TaVRu2 in I4/mmm
functional: PBEsol
K0: 263 GPa